DFT results

1. CaPb2F6 in I4/mmm: r2SCAN, of the electrons alone, at long wavelengths refractive index 1.695, birefringence 0.015
2. LuBi(PO4)2 in P3221: r2SCAN, of the electrons alone, at long wavelengths refractive index 1.788, birefringence 0.083